Cl adatom on Mo(110) precovered with 6.2 I atoms per nm², 1.12 nm² cell
functional: RPBE//rev-vdW-DF2
remark: the same calculation in rev-vdW-DF2 missed its lab check on clean surfaces
adsorption energy (negative values indicate binding): -3.11 eV
change in adsorption energy relative to the clean surface (positive = weaker binding): 0.72 eV

CO adsorbed on Si-terminated CoSi2(111) precovered with 2.7 Co per nm², 1.12 nm² cell
functional: r²SCAN+rVV10//rev-vdW-DF2
remark: the same calculation in rev-vdW-DF2 missed its lab check on clean surfaces; may include the slab's own magnetism; the program warned about an electronic state
adsorption energy (negative values indicate binding): -1.98 eV
change in adsorption energy relative to the clean surface (positive = weaker binding): -0.23 eV

TiCl4/H:4H-SiC(0001), with each top-layer Si bonded to a single H, coverage 1.02 per nm², intact
functional: RPA@PBEsol//r²SCAN+rVV10
remark: not checked against measurements
E_ads (negative for stable adsorption): -0.24 eV

AlN(0001) with NH2 on three of every four top Al atoms and NH3 on the fourth, with adsorbed SiH2Cl2, coverage 1.00 per nm², intact
functional: r²SCAN+rVV10
remark: not checked against measurements; the slab has an unscreened polarization field
E_ads (negative for stable adsorption): -0.36 eV

SiCl3OH adsorbed on Si-terminated tetragonal MoSi2(112)
functional: rev-vdW-DF2
remark: this method missed its lab check
adsorption energy (negative values indicate binding): -0.55 eV
E_f (vs. H2O(g), SiH4(g), HCl(g), H2(g)): -3.83 eV

Y(MeCp)3 adsorbed on α-cristobalite SiO2(101) with 4.9 single silanols per nm², coverage 0.61 per nm², intact
functional: rev-vdW-DF2//r²SCAN+rVV10
remark: the same calculation in r2SCAN+rVV10 missed its lab check
E_ads (negative for stable adsorption): -1.28 eV

F* on clean Al(111), coverage 0.91 per nm²
functional: RPA@PBEsol//r²SCAN+rVV10
remark: not checked against measurements
E_ads (negative for stable adsorption): -4.66 eV

AlMe2Cl adsorbed on GaAs(100)-(2×2), ending in As dimers with one H each, coverage 0.78 per nm², intact
functional: r²SCAN+rVV10
remark: not checked against measurements; counts from the monomer, though the vapour can be largely dimers
E_ads (negative for stable adsorption): -1.13 eV

SiHCl3/fluorinated β-Ga2O3(010) (F_t 2.9 nm⁻², F_br 8.7 nm⁻²), coverage 0.73 per nm², intact
functional: r²SCAN+rVV10
remark: not checked against measurements; the surface is metastable, as it has a lower form; at best metastable, as a reacted form is lower in r2SCAN+rVV10
E_ads (negative for stable adsorption): -0.90 eV

Si2H6 adsorbed on Si-terminated TaSi2(10-12) precovered with 6.5 I per nm², 1.53 nm² cell
functional: r²SCAN+rVV10//rev-vdW-DF2
remark: the same calculation in rev-vdW-DF2 missed its lab check on clean surfaces; the surface itself rearranges; an adsorbed state may be short-lived; the search may have missed a lower arrangement of the layer
adsorption energy (negative values indicate binding): -0.39 eV

NO adsorbed on Al-terminated RuAl(100)
functional: r²SCAN+rVV10//rev-vdW-DF2
remark: the same calculation in rev-vdW-DF2 missed its lab check
adsorption energy (negative values indicate binding): -3.19 eV
formation energy relative to NH3(g), H2O(g) and H2(g): 1.27 eV

SiH2(NEt2)2 adsorbed on bare W(110), coverage 0.67 per nm², intact
functional: vdW-DF2
remark: the same calculation in r2SCAN+rVV10 missed its lab check; at best metastable, as a reacted form is lower in r2SCAN+rVV10
E_ads (negative for stable adsorption): -2.01 eV

Si(OEt)4 adsorbed on hydroxylated bixbyite Y2O3(111), with 3.1 bridging OH per nm², coverage 0.52 per nm², intact
functional: rev-vdW-DF2//r²SCAN+rVV10
remark: not checked against measurements
E_ads (negative for stable adsorption): -2.22 eV

CdMe2 adsorbed on hydroxylated α-Al2O3(0001), with 15.3 bridging OH per nm², coverage 0.73 per nm², intact
functional: HSE06-D3//r²SCAN+rVV10
remark: not checked against measurements
E_ads (negative for stable adsorption): -0.84 eV

SiBr3I adsorbed on Si-terminated NbSi2(10-12)
functional: RPBE//rev-vdW-DF2
remark: the same calculation in rev-vdW-DF2 missed its lab check
adsorption energy (negative values indicate binding): 0.31 eV
E_f (vs. HBr(g), SiH4(g), HI(g), H2(g)): -2.24 eV

CF2 adsorbed on Si(100)-(2×1), with one NH2 and one H on each dimer, and every NH2 on the same side of the row, coverage 0.85 per nm², intact
functional: r²SCAN+rVV10
remark: not checked against measurements; at best metastable, as a reacted form is lower in r2SCAN+rVV10
E_ads (negative for stable adsorption): -0.78 eV

Al(Me-amd)(CH3)2 adsorbed on Al/Co-terminated CoAl(110), Me-amd: N,N'-dimethylacetamidinate
functional: r²SCAN+rVV10//rev-vdW-DF2
remark: the same calculation in rev-vdW-DF2 missed its lab check; a bond is so stretched that an adsorbate may be little more than its pieces; the slab's lower magnetic state isn't used
adsorption energy (negative values indicate binding): -2.34 eV
formation energy relative to Al(s), CH4(g), NH3(g) and H2(g): 2.91 eV

Ga(NMe2)3 adsorbed on bare amorphous InGaZnO4, coverage 0.86 per nm², intact
functional: RPBE-D3//r²SCAN+rVV10
remark: not checked against measurements; the gap nearly closes, so it's sensitive to the cell and method; one small patch, and a learned potential made the glass; counts from the monomer, though the vapour can be largely dimers; a bond of the surface opens
E_ads (negative for stable adsorption): -3.57 eV

GaMe3 adsorbed on Si0.5Ge0.5(100)-(2×1), with one Cl on each dimer atom, coverage 0.82 per nm², intact
functional: RPBE-D3//r²SCAN+rVV10
remark: not checked against measurements; one random arrangement of the alloy; at best metastable, as a reacted form is lower in r2SCAN+rVV10
E_ads (negative for stable adsorption): -0.31 eV

HexSH adsorbed on diamond(100)-(2×1), with one H on each dimer atom, coverage 0.99 per nm², intact
functional: RPBE-D3//r²SCAN+rVV10
remark: not checked against measurements
E_ads (negative for stable adsorption): -0.57 eV

H2S on beta-Si3N4 (0001) having 6.0 NH2/nm² plus 6.0 NH/nm², coverage 0.67 per nm², intact
functional: r²SCAN+rVV10
remark: not checked against measurements
E_ads (negative for stable adsorption): -0.32 eV

octafluorocyclobutane adsorbed on hydroxylated wurtzite ZnO(10-10), with 3.0 terminal OH, 3.0 bridging OH and 3.0 H2O per nm², coverage 0.75 per nm², intact
functional: ωB97M-V//r²SCAN+rVV10
remark: not checked against measurements
E_ads (negative for stable adsorption): -0.51 eV

SiH3N(CH3)2 adsorbate on a Si/Ti-terminated (131) slab of C54-type TiSi2 (bulk axes a < b < c)
functional: rev-vdW-DF2
remark: this method missed its lab check; some starts fell apart, so it may be short-lived
adsorption energy (negative values indicate binding): -1.84 eV
E_f (vs. CH4(g), NH3(g), SiH4(g), H2(g)): -0.22 eV

ring species cyclo[C(CH3)(SiI3)CHCHCHCH] adsorbed on Si-terminated PtSi(011), axes ordered b < a < c
functional: r²SCAN+rVV10//rev-vdW-DF2
remark: the same calculation in rev-vdW-DF2 missed its lab check
adsorption energy (negative values indicate binding): -2.28 eV
E_f (vs. CH4(g), SiH4(g), HI(g), H2(g)): 2.89 eV